Calculated properties

Q: What does PBEsol ΔSCF on r²SCAN geometries give for a W atom (bonded to 2 O at 2.18 to 2.26 Å and 10 W at 2.65 to 3.21 Å; 3.6 Å from the defect's centre; in the electrode's outer plane) at F on O's site (1.8 Å into the amorphous Al2O3 from the electrode's outer plane) in a stack of W(110)/a-Al$_2$O$_3$/W(110) (+6.2 O/nm²) (remark: atoms' shifts narrowly missed their lab check; one small model of the interface; the stack has a lower, rebuilt form; includes a wider rearrangement of the stack; atoms move off their sites)?
A: The core-level W 4f binding-energy shift (relative to the same atom without the defect) is -0.42 eV, the initial-state part of the W 4f shift (relative to the same atom without the defect) is -0.37 eV and the final-state (screening) part of the W 4f shift (relative to the same atom without the defect) is -0.05 eV.

Task: estimate the PBEsol ΔSCF on r²SCAN geometries result for a defect pair of a Nb dopant on a W site and a W vacancy defect in tungstenite (tungsten(IV) sulfide) (P6$_3$/mmc) (2H polytype, at the measured lattice, charge -1, atom: W with 6 S at 2.39 to 2.40 Å, 3.2 Å from the defect) (remark: such values missed their lab check, which had only other elements).
Answer: core-level W 4f binding-energy shift (relative to the perfect crystal) -0.44 eV

Task: estimate the PBEsol ΔSCF on r²SCAN geometries result for a defect pair of a Mo dopant on a W site and an interstitial H atom in 2H-tungsten(IV) selenide (2H polytype, at the measured lattice, charge +1, atom: W with 1 H at 1.91 Å and 6 Se at 2.52 to 2.55 Å, 1.9 Å from the defect) (remark: such values missed their lab check, which had only other elements).
Answer: core-level W 4f binding-energy shift (relative to the perfect crystal) 0.68 eV

Task: estimate the r²SCAN ΔSCF result for a defect pair of a Mg dopant on an In site and a W dopant on an In site in bixbyite diindium trioxide (charge +2, on the In site with 6 O at 2.18 Å and the In site with 6 O at 2.13 to 2.23 Å, atom: W with 6 O at 1.85 to 2.11 Å, part of the defect) (remark: such values missed their lab check, which had only other elements).
Answer: core-level W 4f binding-energy shift (relative to W on In's site at charge +3) -0.39 eV, initial-state part of the W 4f shift (relative to W on In's site at charge +3) -0.41 eV and final-state (screening) part of the W 4f shift (relative to W on In's site at charge +3) 0.02 eV

Q: What does r²SCAN ΔSCF give for a defect pair of a W dopant on a Hf site and a Zr vacancy defect in ordered Hf$_{0.5}$Zr$_{0.5}$O$_2$ (Pc) (polar orthorhombic phase, Hf and Zr in alternate (001) planes, charge 0, atom: W with 7 O at 1.77 to 2.21 Å, part of the defect) (remark: such values missed their lab check, which had only other elements)?
A: The core-level W 4f binding-energy shift (relative to W on Hf's site at charge +2) is -0.46 eV, the initial-state part of the W 4f shift (relative to W on Hf's site at charge +2) is -0.52 eV and the final-state (screening) part of the W 4f shift (relative to W on Hf's site at charge +2) is 0.06 eV.

Q: What does PBEsol ΔSCF on HSE06+D3(BJ) geometries give for a W atom (bonded to 1 H at 2.05 Å and 5 Se at 2.50 to 2.53 Å; bonded to the added H; 3.1 Å into the monolayer WSe2 from the other interface) at a Se vacancy with added 2 H (charge +2; 1.3 Å into the monolayer WSe2 from the interface) in a stack of HfO$_2$ (amorphous) on WSe$_2$ (monolayer) (remark: atoms' shifts narrowly missed their lab check; one small model of the interface)?
A: The core-level W 4f binding-energy shift (relative to the same atom without the defect) is 0.52 eV, the initial-state part of the W 4f shift (relative to the same atom without the defect) is 0.58 eV and the final-state (screening) part of the W 4f shift (relative to the same atom without the defect) is -0.06 eV.